Simulation summary

compound & symmetry & system & method & remark & principal ²⁹Si hyperfine value (smallest in size) [MHz] & principal ²⁹Si hyperfine value (middle in size) [MHz] & principal ²⁹Si hyperfine value (largest in size) [MHz] \\
\hline
4H-SiC & #186 & complex of a native C interstitial and a vanadium-on-Si substitution, 4H polytype, charge 0, spin 1/2, on the quasi-cubic site of Si, about Cs symmetry, nucleus: Si with 4 C at 1.86 to 1.90 Å, 3.11 Å from the atom with the most spin, mean of 2 alike & HSE06 & the isotropic part lacks core polarization & -22.8 & -23.4 & -27.6 \\